DFT results

## amorphous In-Ga-Zn oxide (In:Ga:Zn = 4:2:3), H atom (neighbours In at 2.08 Å (which has 4 O), In at 2.13 Å (5 O), In at 2.15 Å (5 O); nearest O at 2.58 and 2.73 Å) at an O vacancy holding one H (charge 0; as H on metal; the missing O was bonded to 3 In; nearest metals In at 2.0 Å, In at 2.0 Å, In at 2.3 Å, Zn at 2.8 Å and Zn at 3.0 Å)
DFT (r2SCAN) results
remark: not checked against measurements; a learned potential made the glass; it may ionize in a larger cell; this form is never the stable one in HSE06
isotropic hyperfine coupling a_iso(¹H): 145 MHz
principal hyperfine parameter Aii of ¹H (smallest in magnitude): 141 MHz
principal value of A(¹H) with the second-largest magnitude: 142 MHz
largest-magnitude eigenvalue of the ¹H hyperfine matrix: 151 MHz

## non-crystalline Ga-Zn oxide of metal composition Ga:Zn = 1:1, Zn atom (bonded to 4 O; 2.94 Å from the defect) at interstitial H (charge +1; as a hydroxyl; nearest metals Ga at 2.4 Å, Ga at 2.5 Å, Ga at 2.6 Å, Zn at 2.9 Å and Zn at 3.1 Å)
HSE06 on r²SCAN geometries results
remark: such values missed their lab check; a learned potential made the glass; includes a lasting rearrangement of the glass
⁶⁷Zn quadrupolar coupling constant C_Q: 13.8 MHz

## zinc blende GaAs (#216), gallium monovacancy complexed with a tin atom occupying a gallium lattice site (V(Ga)–Sn(Ga)), charge 0, spin 1, about Cs symmetry, nucleus: Ga with 4 As at 2.44 to 2.47 Å, 4.58 Å from the atom with the most spin, mean of 2 alike
hybrid DFT (HSE06) results
remark: probably depends on the cell's size; the isotropic part lacks core polarization
⁶⁹Ga isotropic hyperfine coupling: -21.8 MHz
dipolar hyperfine coupling T(⁶⁹Ga) (A∥ = A_iso + 2T): 1.21 MHz

## bare GaN(10-10), surface Ga atom (bonded to 3 N, and to N of the adsorbate; level with the adsorbate-free surface's top heavy atom) beside intact adsorbed NH3, coverage 1.01 per nm²
HSE06 ΔSCF on r²SCAN+rVV10 geometries results
remark: its lab check passed, but had no case like this
EB(Ga 2p3/2) − EB(substrate Ga 2p3/2): 0.40 eV

## wet-etch step in which aqueous HF2⁻ breaks the Zr-O bond of the ZrO2 cluster model Zr(OH)3-OZr(OH)3, 1 explicit waters added, 1 mol/L etchant, incoming group attaches to the metal first
ωB97M-V/SMD//B3LYP-D4 results
remark: this method missed its lab check; the metal has fewer neighbors than in many solids, so may react far more easily than its film; the metal may hold too few waters; with so few waters the barrier may be far off; ωB97M-V's barriers on metals are below measured ones; forms with a further bridge, which can be much lower, were left out
gas-phase electronic contribution to ΔG‡ at 25 °C: 37.5 kJ/mol
implicit solvation contribution to the free energy barrier at 25 °C: 27.1 kJ/mol
zero-point correction to the Gibbs free energy barrier at 25 °C: -10.5 kJ/mol
thermal enthalpy term ΔH‡_therm of the Gibbs energy of activation at 25 °C: -3.3 kJ/mol
contribution of the entropy of activation to ΔG‡ at 25 °C (−TΔS‡): 8.8 kJ/mol

## zircon-type ZrSiO4, oxygen monovacancy complexed with an oxygen monovacancy (V(O)–V(O)), charge -3, spin 1/2, about C1 symmetry, nucleus: Si with 4 O at 1.59 to 1.64 Å, 3.21 Å from the atom with the most spin
r²SCAN on HSE06 geometries results
remark: the isotropic part lacks core polarization
isotropic HFCC of ²⁹Si: -17.7 MHz
silicon-29 dipolar hyperfine coupling constant (A∥ − A_iso)/2: -1.16 MHz

## Cs single atom + V_Se(top) + V_Se(bottom), nearest pair, in free-standing 1T-HfSe2 monolayer, adsorption site, 46-atom periodic sheet
HSE06+rVV10 on r²SCAN+rVV10 geometries results
remark: the spin state depends on the k-mesh
E_HOMO vs. vacuum level on the side with the atom: -3.99 eV
LUMO level, with the atom-side vacuum level as zero: -3.70 eV

## oxygen vacancy near the interface of silicon (001) with Al2O3, bottom Si(001)/a-Al2O3 interface #2, 2.3 Å into the a-Al2O3, site bonded to 3 Al
hybrid DFT (HSE06) results
remark: one site in one model; this method missed its lab check
isotropic hyperfine coupling constant A_iso of the 27Al nucleus with the most spin density, charge state +1: 1369.2 MHz